## 4H-SiC, O_C–O_C center, 4H polytype, charge +1, spin 1/2, on the hexagonal site of C and the hexagonal site of C, about C1 symmetry, nucleus: Si with 3 C at 1.86 to 1.93 Å and 1 Si at 2.36 Å, 3.25 Å from the atom with the most spin
HSE results
remark: this charge is never the stable one; the isotropic part lacks core polarization
²⁹Si isotropic hf coupling (Axx + Ayy + Azz)/3: 32.8 MHz
²⁹Si anisotropic HFCC A_aniso (A∥ = A_iso + 2A_aniso): 2.92 MHz

## sinoite (Si₂N₂O), v_N center, spin-1/2 center with charge 0 and roughly C1 symmetry
r2SCAN on HSE06 geometries results
remark: a lower, rearranged state exists; the state is in doubt
total spin-up minus spin-down population of the N atoms: 0.18 electrons
total spin-up minus spin-down population of the O atoms: 0.09 electrons
total spin-up minus spin-down population of the Si atoms: 0.72 electrons

## zinc- and titanium-codoped wurtzite AlN, with 12.5% and 12.5% of cation sites occupied, respectively, zero stress, single Al₃₆Zn₆Ti₆N₄₈ SQS, monodomain state
GGA-PBEsol results
remark: not checked against measurements
piezoelectric tensor element e33: 1.84 C/m²
piezoelectric tensor element e31: -0.64 C/m²
piezoelectric tensor element e15: -0.28 C/m²
clamped-film piezoelectric coefficient e31,f: -1.43 C/m²

## the gas-phase ligand exchange CuCl + SiH3N(CH3)2 → Cu(N(CH3)2) + SiH3Cl
collision-limit rate theory on CCSD(T)//ωB97X-D3(BJ) results
remark: not checked against measurements; no saddle was found, and the real rate may be far lower; the pair may be trapped as a complex
upper bound on log10(k∞/cm³ molecule⁻¹ s⁻¹) at 100 °C: -23.4
upper bound on log10(k∞/cm³ molecule⁻¹ s⁻¹) at 200 °C: -20.4
upper bound on log10(k∞/cm³ molecule⁻¹ s⁻¹) at 300 °C: -18.4
upper bound on log10(k∞/cm³ molecule⁻¹ s⁻¹) at 400 °C: -17.0

## amorphous InGaZnO4 (cooled at 3 K/ps), O atom (bonded to 2 In, 1 Ga and 1 Zn; 2.88 Å from the defect) at an O vacancy (charge 0; the missing O was bonded to 2 In and 1 Ga; nearest metals Ga at 1.6 Å, In at 1.8 Å, In at 2.4 Å, Ga at 3.3 Å and Zn at 3.4 Å)
LAK on r2SCAN geometries results
remark: such values missed their lab check; a learned potential made the glass
¹⁷O quadrupole coupling constant (C_Q): -2.34 MHz

## the intermediate in the aqueous cleavage of the Sb-O bond of Sb(OH)2-OSb(OH)2 (a cluster model of the native oxide of a III-V compound of Sb) by OH⁻, 3 further explicit waters, etchant at 1 mol/L, associative path; at this point: adduct
ωB97M-V/SMD//B3LYP-D4 results
Sb–O(leaving group) Wiberg bond index: 0.67
IAO atomic charge at the Sb centre: 1.53 e
IAO-derived partial atomic charge on the O being displaced: -1.03 e

## the gas-phase ion-pair formation e⁻ + MoEtCl3 → MoCl3⁻ + C2H5⁺ + e⁻
CCSD(T)//ωB97X-D3(BJ) results
remark: not checked against measurements
thermochemical threshold at 0 K: 7.81 eV

## amorphous indium gallium zinc oxide with an atomic ratio of In:Ga:Zn = 2:1:1, In atom (with a share of the trapped electrons; neighbours O at 2.07, 2.11 and 2.20 Å; nearest metal Zn at 2.63 Å; 4.41 Å from the defect) at interstitial H (charge -1; as a hydroxyl; nearest metals In at 2.5 Å, Zn at 2.6 Å, Ga at 2.6 Å, In at 2.6 Å and In at 3.0 Å)
r²SCAN results
remark: not checked against measurements; a learned potential made the glass; it may ionize in a larger cell; metals trap two of the electrons, and in HSE06 such forms are almost never as stable as charge +1; includes a lasting rearrangement of the glass; without the cell's charged background, about 0.2 eV higher per unit of positive charge; with the core hole its sign may differ
In 1s binding energy shift without final-state effects, relative to the In average in the defect-free film: -0.29 eV
change in the atom's initial-state In 1s binding energy on introducing the defect: 0.07 eV